Computed values

wurtzite AlN (P63mc), C on N's site next to interstitial H, charge +1, Cs symmetry, local vibrational mode: the highest of 2, mainly a stretch of C-H
functional: r2SCAN
anharmonic fundamental frequency in the independent-mode approximation: 2834 1/cm
first-overtone band position including anharmonicity: 5527 1/cm
anharmonic fundamental ν$_{01}$ after H → D isotopic substitution: 2110 1/cm
frequency ratio r = ω_H/ω$_D$ including anharmonicity: 1.343
relative anharmonic correction to the harmonic frequency: -4.7 %